DFT results

[DFT-r2SCAN] Na2LaBiS4 (P2/m): average nearest-neighbor distance at the 6-coordinate Na site = 2.960 angstrom
[DFT-r2SCAN] NaTl4Br3I2 (C2/m): average nearest-neighbor distance at the 6-coordinate Na site = 3.221 angstrom